Calculated properties

According to r2SCAN+rVV10//rev-vdW-DF2, the reaction AlH(CH3)2* → Al(CH3)2* + H* on Al-terminated Al3Ta(110) precovered with 17.2 Al per nm² (1.4 nm² cell) (remark: the same calculation in rev-vdW-DF2 missed its lab check on clean surfaces' barriers) has an activation barrier from the adsorbed reactant of 0.49 eV, a reverse activation barrier from the separately adsorbed products of 0.61 eV, an energy of the transition state relative to the gas-phase reactant of -0.76 eV and an energy of the transition state less that on the clean surface, both relative to the gas of 0.65 eV.

At the rev-vdW-DF2 level, the reaction SiH₃Cl* → SiH₃* + Cl* on Si-terminated IrSi(011) (axes b < a < c) precovered with 7.6 Si per nm² (periodic surface cell of 1.57 square nanometres) (remark: this method missed its lab check on clean surfaces' barriers) shows an activation barrier from the adsorbed reactant of 0.54 eV and an energy of the transition state relative to the gas-phase reactant of 0.14 eV.

According to optB88-vdW//rev-vdW-DF2, the dissociation of adsorbed Ni(CH₂CHCH₂)(CH₂CHCH) into adsorbed Ni(CH₂CHCH₂) and CH₂CHCH on the Al-terminated NiAl(100) surface (remark: the same calculation in rev-vdW-DF2 missed its lab check) has an activation barrier from the adsorbed reactant of 0.55 eV.

At the r2SCAN+rVV10//rev-vdW-DF2 level, bond cleavage in SiCl₄* forming SiCl₃* + Cl* on Si-terminated tetragonal WSi₂(112) after preadsorption of 4.8 Cl atoms nm⁻² (periodic surface cell of 1.24 square nanometres) (remark: the same calculation in rev-vdW-DF2 missed its lab check on clean surfaces' barriers; the barrier may be too high, as the path starts above the reactants' lowest state; the surface itself rearranges; the layer rearranges into a higher form than its reference, and a lower one may exist) shows an activation barrier from the adsorbed reactant of 1.86 eV and an energy of the transition state relative to the gas-phase reactant of 1.57 eV.

At the r2SCAN+rVV10//rev-vdW-DF2 level, the reaction CF4* → CF3* + F* on Co(0001) (remark: the same calculation in rev-vdW-DF2 missed its lab check) shows an activation barrier from the adsorbed reactant of 1.45 eV and an energy of the transition state relative to the gas-phase reactant of 1.24 eV.

At the r2SCAN+rVV10//rev-vdW-DF2 level, CH₃CH₂CH₂* dissociating to CH₃CHCH₂* + H* on Al/Cu-terminated η2-CuAl(001) (b < c < a) (remark: the same calculation in rev-vdW-DF2 missed its lab check) shows an activation barrier from the adsorbed reactant of 1.19 eV.

At the RPBE//rev-vdW-DF2 level, H₂O(a) → OH(a) + H(a) on the Ir(211) surface with a preadsorbed fluorine density of 14.6 atoms/nm² (periodic surface cell of 1.09 square nanometres) (remark: the layer has a lower arrangement that the search missed; the barrier may be too high, as the path starts above the reactants' lowest state; the layer rearranges into a higher form than its reference, and a lower one may exist) shows an activation barrier from the adsorbed reactant of 3.11 eV, an energy of the transition state relative to the gas-phase reactant of 1.73 eV and an energy of the transition state less that on the clean surface, both relative to the gas of 1.38 eV.

According to rev-vdW-DF2, MoCl₄(ads) → MoCl₃(ads) + Cl(ads) on Si-terminated Mo₃Si(110), N(CH₃)₂-precovered at 3.7 nm⁻² (periodic surface cell of 1.35 square nanometres) (remark: this method missed its lab check on clean surfaces' barriers; the layer rearranges into a higher form than its reference, and a lower one may exist; the search may have missed a lower arrangement of the layer) has an activation barrier from the adsorbed reactant of 0.54 eV, an energy of the transition state relative to the gas-phase reactant of -2.23 eV and an energy of the transition state less that on the clean surface, both relative to the gas of 0.93 eV.

According to RPBE//rev-vdW-DF2, the reaction Rh(CH2CHCH2)(CO)2* → Rh(CH2CCH2)(CO)2* + H* on Si-terminated MnP-type RhSi(011) (axes b < a < c) precovered with 3.8 CH2CHCH2 per nm² (1.58 nm² cell) (remark: the layer has a lower arrangement that the search missed; the surface itself rearranges; the barrier may be too low, as DFT didn't follow the whole path; the reactant is unbound in this method, so this means little) has an activation barrier from the adsorbed reactant of 1.33 eV.

At the optB88-vdW//rev-vdW-DF2 level, the reaction Al(N(CH3)2)3Cl* → Al(N(CH3)2)2Cl* + N(CH3)2* on Al/Cu-terminated θ-CuAl2(101) (remark: the same calculation in rev-vdW-DF2 missed its lab check; the surface itself rearranges; the barrier may be too low, as DFT didn't follow the whole path) shows an activation barrier from the adsorbed reactant of 0.14 eV.

According to r2SCAN+rVV10//rev-vdW-DF2, the loss of one H atom from adsorbed CH₂CCH to the N/Ti-terminated TiN(100) surface, leaving CHCCH* and H* (remark: the same calculation in rev-vdW-DF2 missed its lab check) has an activation barrier from the adsorbed reactant of 1.92 eV.

According to RPBE//rev-vdW-DF2, the reaction Ru(C2H5)(Cp)* → Ru(C2H5)* + (Cp)* on Ru(10-11) (remark: an adsorbate's ring lies on the surface, and has nearly left its metal; the barrier may be too low, as DFT didn't follow the whole path) has an activation barrier from the adsorbed reactant of 0.01 eV.